Calculated properties

With B2GP-PLYP-D3(BJ)//ωB97X-D3(BJ), we obtain for the gas-phase dissociative electron attachment e⁻ + SeOF2 → SeF2⁻ + O (remark: not checked against measurements) a thermodynamic threshold (T = 0 K) of 2.33 eV. With ωB97M-V//ωB97X-D3(BJ), we obtain for dissociative electron attachment to gas-phase HfCl3(OCH2CF3) yielding HfCl2(OCH2CF3)⁻ + Cl (remark: not checked against measurements) a thermodynamic threshold (T = 0 K) of 4.07 eV. With CCSD(T)//ωB97X-D3(BJ), we obtain for the gas-phase dissociative electron attachment e⁻ + NbO(OMe)2 → Nb(OMe)2 + O⁻ (remark: not checked against measurements; some of this molecule's thresholds have a large triples correction) a thermodynamic threshold (T = 0 K) of 5.91 eV. Calculations on the gas-phase electron-impact dissociative ionization BF3(NH3) + e⁻ → NH3⁺ + BF3 + 2e⁻ with PBE0-D3(BJ)//ωB97X-D3(BJ) (remark: not checked against measurements) yield a thermodynamic threshold (T = 0 K) of 10.89 eV. With B2GP-PLYP-D3(BJ)//ωB97X-D3(BJ), we obtain for the gas-phase DEA reaction LaOBr + e⁻ → LaO + Br⁻ (remark: not checked against measurements) a thermodynamic threshold (T = 0 K) of 1.13 eV. With B2GP-PLYP-D3(BJ)//ωB97X-D3(BJ), we obtain for the electron-induced fragmentation of a free ZrCl3(NSi2H6) molecule into ZrCl3 + NSi2H6⁺ + 2e⁻ with the ion in a rearranged structure (remark: not checked against measurements) a thermodynamic threshold (T = 0 K) of 10.56 eV. Calculations on the gas-phase dissociative ionization e⁻ + Si(tBu)Cl2 → SiCl2⁺ + tBu + 2 e⁻ with CCSD(T)//ωB97X-D3(BJ) (remark: not checked against measurements) yield a thermodynamic threshold (T = 0 K) of 11.35 eV. With PBE0-D3(BJ)//ωB97X-D3(BJ), we obtain for the RuClBr + Cl⁺ + 2e⁻ channel in the electron ionization of gas-phase RuCl2Br (remark: not checked against measurements) a thermodynamic threshold (T = 0 K) of 15.50 eV. With r2SCAN-D4//ωB97X-D3(BJ), we obtain for the gas-phase dissociative electron attachment e⁻ + CNMe → CH2NC + H⁻ (parent molecule: methyl isocyanide) (remark: not checked against measurements) a thermodynamic threshold (T = 0 K) of 3.07 eV. With ωB97M-V//ωB97X-D3(BJ), we obtain for the gas-phase dissociative ionization e⁻ + Ta(NEt2)2 → Ta(NEt2)⁺ (rearranged) + NEt2 + 2 e⁻ (remark: not checked against measurements; a ground state's spin is unsure) a thermodynamic threshold (T = 0 K) of 10.37 eV. Calculations on the ionizing electron–TaO(NH2)2 collision in the gas phase that yields the TaO(NH2) cation, a neutral NH2 fragment and 2 free electrons with r2SCAN-D4//ωB97X-D3(BJ) (remark: not checked against measurements) yield a thermodynamic threshold (T = 0 K) of 11.70 eV. Calculations on the gas-phase dissociative ionization e⁻ + TiCl3(OtBu) → TiCl3 + OtBu⁺ (rearranged) + 2 e⁻ with PBE0-D3(BJ)//ωB97X-D3(BJ) (remark: not checked against measurements) yield a thermodynamic threshold (T = 0 K) of 10.00 eV. With CCSD(T)//ωB97X-D3(BJ), we obtain for electron attachment to an isolated BCl(NH2)2 molecule with dissociation into neutral BCl(NH2) and the NH2⁻ anion (remark: not checked against measurements) a thermodynamic threshold (T = 0 K) of 4.75 eV. With ωB97M-V//ωB97X-D3(BJ), we obtain for electron-impact ion-pair formation from gas-phase Al(CF3) giving Al⁺ + CF3⁻ (remark: not checked against measurements) a thermodynamic threshold (T = 0 K) of 7.03 eV. Calculations on the Mo(CO)5⁻ + N2 channel of dissociative attachment to Mo(CO)5(N2) in the gas phase with B2GP-PLYP-D3(BJ)//ωB97X-D3(BJ) (remark: not checked against measurements) yield a thermodynamic threshold (T = 0 K) of -1.02 eV. With PBE0-D3(BJ)//ωB97X-D3(BJ), we obtain for the gas-phase dissociative electron attachment e⁻ + Zr(OH)4 → Zr(OH)3⁻ + OH (remark: not checked against measurements) a thermodynamic threshold (T = 0 K) of 5.01 eV.